First-principles data

Within r²SCAN+rVV10, LaBiFe2O6 in R-3 is found to have a formation energy per atom of -2.2 eV per atom. KRh(PO4)2 in C2/m was studied in r²SCAN linear response, where its spin-wave bandwidth (linear response) equals 44 meV, its Weiss temperature from linear-response exchange parameters equals -122 K and its magnon velocity vm calculated by the linear-response method equals 33.6 km/s.